Computed values

Task: estimate the derived from G0W0@r2SCAN (with r2SCAN's spin-orbit coupling added) result for sodium mercury phosphide (Na₄HgP₂) (R-3m, #166).
Answer: calculated abs(E_g(G0W0+SOC) − 2.3 eV) 0.24 eV

Q: What does derived from G0W0@r2SCAN (with r2SCAN's spin-orbit coupling added) give for AlSiTe₃ (R-3, #148)?
A: The calculated abs(E_g(G0W0+SOC) − 2.3 eV) is 0.31 eV.